Computed values

orthorhombic Bi2CaO9Ta2 [Cmc21] / r²SCAN with HSE06 band edges / p-type pinning level above the valence band edge 1.38 eV / n-type pinning energy below the conduction band minimum 1.07 eV
monoclinic Ag4Ge2HgS7 [Cc], germanium-site antimony, Wyckoff position 4a at (0.14, 0.18, 0.71), chemical potentials most favourable to the defect / r²SCAN with HSE06 band edges / energy of formation for net charge +1 with the electron chemical potential at the VBM -0.21 eV